Simulation summary

Calculations on L21 MnCo2Si with LAK yield a density of states within about 0.2 eV of the Fermi energy of 0.259 states/eV per atom, an average Fermi velocity of 6.258 10⁵ m/s, a spin polarization near the Fermi level of 93.33 % and a highest spin moment of any atom of 3.191 μB. Measurements on it find an ordered moment of 3.6 μB (L21, for Mn).

With DFT-PBEsol, we obtain for NiAuZn2Ge2 (space group R3m, #160) a density of states within about 0.2 eV of the Fermi energy of 0.370 states/eV per atom.

Calculations on Mn2Fe3 (space group Fmmm, #69) (-3.6% biaxial strain in the (001) plane, other dimensions held) with DFT-PBEsol yield a density of states within about 0.2 eV of the Fermi energy of 1.258 states/eV per atom, a spin polarization near the Fermi level of 32.42 %, a highest spin moment of any atom of 1.896 μB, a strain energy E_s of 58.20 meV per atom and a mean in-plane stress (negative in compression) of -26.84 GPa.

Calculations on Au2As (space group Fd-3m) with DFT-PBEsol yield a density of states within about 0.2 eV of the Fermi energy of 0.255 states/eV per atom.

With DFT-PBEsol, we obtain for Sr2Ir2O5 (space group P4/mmm, #123) (remark: doubtful) a density of states within about 0.2 eV of the Fermi energy of 0.650 states/eV per atom.

Calculations on Nb2CSi (space group R-3m) (on the lattice of Mo2CSi) with DFT-PBEsol yield a density of states within about 0.2 eV of the Fermi energy of 0.664 states/eV per atom and an average Fermi velocity of 4.951 10⁵ m/s.

With DFT-PBEsol, we obtain for TaRuCo2 (space group P4/mmm, #123) a density of states within about 0.2 eV of the Fermi energy of 1.070 states/eV per atom and an average Fermi velocity of 3.133 10⁵ m/s.

With DFT-r2SCAN, we obtain for Pb2CuHgO4 (space group P4/mmm, #123) a density of states within about 0.2 eV of the Fermi energy of 0.099 states/eV per atom.

Calculations on Ti2CoCu (space group P4/mmm, #123) (+2% uniaxial strain along [100]) with DFT-PBE yield a density of states within about 0.2 eV of the Fermi energy of 1.179 states/eV per atom and an average Fermi velocity of 2.611 10⁵ m/s.

Calculations on PtPdNi2Si4 (space group Pm) with LDA+SOC yield a density of states within about 0.2 eV of the Fermi energy of 0.339 states/eV per atom.

With revPBE+D3(BJ), we obtain for SnGe3 (space group P3m1) (+0.5% biaxial strain in the (11-20) plane) a density of states within about 0.2 eV of the Fermi energy of 0.069 states/eV per atom.

Calculations on TiPtAl2 (space group Fm-3m) (+0.5% uniaxial strain along [110]) with DFT-PBE yield a density of states within about 0.2 eV of the Fermi energy of 0.677 states/eV per atom, an average Fermi velocity of 2.902 10⁵ m/s, a spin polarization near the Fermi level of 64.68 %, a highest spin moment of any atom of 1.327 μB, a strain energy E_s of 0.186 meV per atom and a uniaxial stress σ (positive in tension) of 0.749 GPa.

Calculations on La2RuSbO6 (space group Fm-3m) (on the lattice of La2RuMnO6) with DFT (LDA) yield a density of states within about 0.2 eV of the Fermi energy of 0.230 states/eV per atom.

Calculations on LiZn2 (space group P6/mmm) with DFT (LDA) yield a density of states within about 0.2 eV of the Fermi energy of 0.259 states/eV per atom and an average Fermi velocity of 10.33 10⁵ m/s.

With AM05, we obtain for cubic zirconium nitride (+0.75% biaxial strain in the (001) plane) a density of states within about 0.2 eV of the Fermi energy of 0.329 states/eV per atom, an average Fermi velocity of 10.25 10⁵ m/s, a strain energy E_s of 2.403 meV per atom and a mean in-plane stress (negative in compression) of 4.636 GPa.

Calculations on Cd2SSe (space group R-3m) with DFT (LDA) yield a density of states within about 0.2 eV of the Fermi energy of 0.283 states/eV per atom and an average Fermi velocity of 3.228 10⁵ m/s.

Calculations on BeFeNi2 (space group P4/mmm, #123) with optB88-vdW yield a density of states within about 0.2 eV of the Fermi energy of 0.525 states/eV per atom, a spin polarization near the Fermi level of -24.37 % and a highest spin moment of any atom of 2.614 μB.

Calculations on a sheet of CoCrS2Br2 (+1.6% biaxial strain in its plane) with DFT-PBEsol (remark: doubtful) yield a density of states within about 0.2 eV of the Fermi energy of 0.241 states/eV per atom and a spin polarization near the Fermi level of 26.62 %.

With LAK, we obtain for platinum (Pt) a density of states within about 0.2 eV of the Fermi energy of 1.852 states/eV per atom and an average Fermi velocity of 3.995 10⁵ m/s.

Calculations on Ir4GeSi3 (space group R3, #146) with DFT (LDA) (remark: doubtful) yield a density of states within about 0.2 eV of the Fermi energy of 0.096 states/eV per atom.

With MS2, we obtain for Ti2NbVSi4 (space group Pmm2, #25) a density of states within about 0.2 eV of the Fermi energy of 0.567 states/eV per atom.

With AM05, we obtain for SrAg4CTe (space group R3m, #160) a density of states within about 0.2 eV of the Fermi energy of 0.240 states/eV per atom.

Calculations on Zr3Fe4Sb2 (space group P-62m) with DFT-PBE (remark: doubtful: the average over energy may be far from the value at the Fermi level itself, and can even change the other way) yield a density of states within about 0.2 eV of the Fermi energy of 0.812 states/eV per atom.

Calculations on Ta3NiSi4 (space group Pm, #6) (-4.5% biaxial strain in the (001) plane) with DFT-PBEsol (remark: doubtful: the average over energy may be far from the value at the Fermi level itself, and can even change the other way) yield a density of states within about 0.2 eV of the Fermi energy of 0.370 states/eV per atom.